## OH-terminated amorphous SiO2 (4.1 OH nm⁻²), reaction O-[C3H9Si]* + Ru(dmpd)2 → O-Ru(dmpd)* + [C3H9Si]dmpd (Ru(dmpd)2 = bis(2,4-dimethylpentadienyl)ruthenium) at a full inhibitor layer of (dimethylamino)trimethylsilane (bound by SiMe3(NMe2) + H* → SiC3H9* + C2H7N; 2.8 per nm²), 1.45 nm² cell, gas at 10 Pa
transition-state theory on r2SCAN+rVV10 results
remark: not checked against measurements; from a constrained structure, not a true saddle; one patch of a glass that a learned potential made; the final products' energy is unknown; the slab has a lower form; with estimated vibrations
log10 of the net rate per site in s⁻¹, ignoring competing reactions (150 °C): -51.3
log10 of the net rate per site in s⁻¹, ignoring competing reactions (250 °C): -41.8
log10 of the net rate per site in s⁻¹, ignoring competing reactions (350 °C): -35.3